Computed values

Compound & Case & Method & Remark & Length of the Hf–O bond [angstrom] & Length of the Hf–N bond [angstrom] & d_min(Hf–C) [angstrom] & Longest Hf-C bond distance [angstrom] & min. Hf-O bond length (to surface) [angstrom] & Hf-O bond length to surface (max) [angstrom] \\
\hline
hydroxylated hexagonal La2O3(0001), with 10.0 OH per nm² & Hf atom (in C7H12HfNO; bonded to O, N and 5 C, and to 3 O of the surface) of the adsorbed product of the step O-Hf(C5H5)(NMe2)2* + H2O → O-Hf(C5H5)(NMe2)(OH)* + HNMe2 (earlier: HfCp(NMe2)3 binds at O-H and loses NMe2 as HNMe2), coverage 0.83 per nm² & r²SCAN+rVV10 & one of several forms of this termination; the surface is metastable, as it has a lower form; the product may have lower forms & 2.12 & 2.22 & 2.61 & 2.68 & 2.01 & 2.29 \\